Simulation summary

When InSc₆N₇ (R3̄m, rhombohedral) (uniaxial [112̄0] strain of +2.25%, laterally clamped) is calculated with DFT (PBE), the theoretical lowest direct bandgap is 1.198 eV.